DFT results

1. amorphous InGaZnO4 of low density (5.24 g/cm³), H atom (of a hydroxyl; nearest O at 0.984 and 1.97 Å; its O has Zn at 1.96 Å (which has 3 O), Zn at 2.16 Å (5 O), In at 2.22 Å (3 O)) at interstitial H (charge -1; as a hydroxyl; nearest metals Zn at 2.3 Å, Zn at 2.6 Å, In at 2.9 Å, In at 3.0 Å and In at 3.3 Å): r²SCAN (remark: such values missed their lab check, which had only other elements; a learned potential made the glass; metals trap two of the electrons, and in HSE06 such forms are almost never as stable as charge +1) quadrupole coupling C_Q of ²H 0.244 MHz, field-gradient asymmetry η 0.03